Computed values

V15TaP64 [C2] / DFT-r2SCAN / magnetic moment per atom: 0.00 μB per atom
AgTe2 [C2/m] / r2SCAN+rVV10 / cell volume per atom: 27.2 Å3/atom